At the DFT-PBEsol level, TaHgS₂(112̄0) surface (R3̄m, #166) (5.0-Å-thick slab) shows an average distance from each atom to its closest neighbor of 2.555 Å, a slab thickness between the outermost nuclei of 3.774 Å and a min. internuclear distance of 2.310 Å. According to PW91, YSc₄N₅(110) surface (I4/mmm, #139) (6.9-Å-thick slab) (remark: doubtful: the gap is so narrow that the bands may be crossed or inverted) has a theoretical direct gap E_g,dir of 0.052 eV. According to PET-MAD-S 1.6 (machine-learned potential), ZrSn₃GeC₃ (R3m, #160) has a bulk modulus of 107 GPa. At the PBE+D3(BJ) level, In₂Al₃AsSb₄(112̄0) surface (R3m, #160) (8.9-Å-thick slab) shows a conduction band minimum below the vacuum level of 4.0 eV. At the HSE06@PBE level, a neutral Ge-on-Si antisite (Ge(Si)) (site 2 of 2) in ordered Ge₀.₂₅Si₀.₇₅O₂ (C2/m, #12) (36-atom host supercell) shows a theoretical width of the largest electronic gap close to E_F of 5.851 eV and a theoretical occupied-unoccupied gap of 5.851 eV. According to MACE-MPA-0 (machine-learned potential), LuGaO₃ (R3c, #161) has a bulk modulus of 151 GPa. At the PBE+D3(BJ) level, the neutral F vacancy (V(F)) in Mg₃NF₃ (Pm3̄m, #221) (28-atom supercell, referenced to the pure elements) (remark: doubtful: it includes the strain energy of another functional's geometry) shows a defect formation energy of 6.6 eV. At the DFT-HSE06 level, the neutral Hg vacancy (V(Hg)) in HgSnCO (R3m, #160) (64-atom host supercell) (remark: doubtful) shows a total magnetic moment per cell of 2 Bohr magnetons.